First-principles data

PtAuBi2 in R-3m was studied in PET-OMAD-S (machine-learned potential) (remark: doubtful: it relaxed to a cell whose proportions differ from the given one's by over 8%), where its volume equals 23.9 Å^3/atom.